{"formula": "monoclinic ZrO2", "sg": "P21/c", "case": "N on O's site next to Si on Zr's site, charge +2, spin 1/2, on the O site with 3 Zr at a mean 2.09 Å, about C1 symmetry, nucleus: Zr with 6 O at 2.05 to 2.28 Å and 1 N at 2.24 Å, 2.24 Å from the atom with the most spin", "xc": "PBEsol on HSE06 geometries", "quadrupole coupling eQVzz/h of ⁹¹Zr [MHz]": 28.3, "net spin on the atom (in its Voronoi cell) [electrons]": -0.006}
{"formula": "HfZrO₄", "sg": "No. 7", "case": "La_Hf-V_O complex, polar orthorhombic phase, Hf and Zr in alternate (001) planes, charge 0, spin 1/2, on the O site with 2 Hf and 1 Zr at a mean 2.11 Å, about C1 symmetry, nucleus: Zr with 6 O at 2.04 to 2.23 Å, with the most spin", "xc": "HSE", "quadrupole coupling eQVzz/h of ⁹¹Zr [MHz]": -50.9, "field-gradient asymmetry η": 0.18, "net spin on the atom (in its Voronoi cell) [electrons]": 0.307, "net s spin on the atom (in its PAW sphere) [electrons]": 0.029, "net p spin on the atom (in its PAW sphere) [electrons]": 0.007, "net d spin on the atom (in its PAW sphere) [electrons]": 0.126}